DFT results

AgPd₇ (space group Fm3̄m), neutral Ag-on-Pd antisite defect (next to 12 Pd), in the silver-rich limit, using a cell of 32 atoms
functional: PBEsol
remark: doubtful
energy of formation: 0.00 eV

CoPt6Ni5 (space group P4/mmm), neutral Ni vacancy (site 2 of 3), 48-atom cell, from the pure elements
functional: PBEsol
energy of formation: 1.39 eV

VZr₃C₂ (space group P6₃/mmc), neutral Zr interstitial, 36-atom cell, μ_i = μ_i(pure element)
functional: PBEsol
remark: not the ground state
energy of formation: -1.27 eV

InAl7PAs7 (space group Cm), neutral In-on-Al antisite (site 2 of 5), 32-atom cell, from the pure elements
functional: LDA
remark: doubtful: it includes the strain energy of another functional's geometry
energy of formation: 0.57 eV

Bi₄GaCa₂ (space group I4/mmm), neutral Ca-on-Bi antisite defect, 28-atom cell, μ_i = μ_i(pure element)
functional: r2SCAN
remark: doubtful
energy of formation: -0.42 eV

AuPd₃Ca₂ (space group R3̄m), neutral C interstitial defect, 24-atom cell, μ_i = μ_i(pure element)
functional: r2SCAN
energy of formation: 2.19 eV

Al₇Ti (space group Fm3̄m), neutral Ti monovacancy, in the titanium-rich limit, using a cell of 32 atoms
functional: r2SCAN+rVV10
remark: doubtful: it includes the strain energy of another functional's geometry
energy of formation: 1.43 eV

Nb₄Zr₃N₇ (space group Cm), neutral Zr monovacancy (site 2 of 3), 42-atom cell, μ_i = μ_i(pure element)
functional: PET-OMat-S (machine-learned potential)
energy of formation: 2.45 eV

SnSc₄C₂Sb (space group P6̄m2), neutral Sc monovacancy (site 1 of 2), 32-atom cell, μ_i = μ_i(pure element)
functional: HSE06
remark: doubtful: it includes the strain energy of another functional's geometry
energy of formation: 5.01 eV

Mg3La4Zn (space group P4/mmm), neutral La vacancy (14-fold site), 32-atom cell, from the pure elements
functional: LDA
remark: doubtful: it includes the strain energy of another functional's geometry
energy of formation: 1.97 eV

BiSn₂SbSe₅ (space group Cm), neutral Se monovacancy (site 4 of 5), 36-atom cell, μ_i = μ_i(pure element)
functional: r2SCAN+D3(BJ)
remark: doubtful: it includes the strain energy of another functional's geometry
energy of formation: 1.80 eV

Ru₃Te₈ (space group R3̄), neutral Ru monovacancy, in the ruthenium-rich limit, using a cell of 33 atoms
functional: PBEsol
energy of formation: 1.16 eV

In₄CdSb₄Se (space group Cm), neutral Sb-on-In antisite defect (site 4 of 4), 30-atom cell, μ_i = μ_i(pure element)
functional: MACE-MPA-0+D3(BJ) (machine-learned potential)
energy of formation: 1.13 eV

FeK₂O₆I (space group Fm3̄m), neutral Fe monovacancy, 40-atom cell, μ_i = μ_i(pure element)
functional: HSE06
remark: not the ground state; doubtful: it includes the strain energy of another functional's geometry
energy of formation: 8.71 eV

InZnHf₄C₂ (space group P6̄m2), neutral Zn-on-Hf antisite defect (site 1 of 2), 32-atom cell, μ_i = μ_i(pure element)
functional: r2SCAN
energy of formation: 3.36 eV

BaZn3Ga (space group I4mm), neutral Ba vacancy, 25-atom cell, from the pure elements
functional: HSE06
remark: doubtful: it includes the strain energy of another functional's geometry
energy of formation: 2.90 eV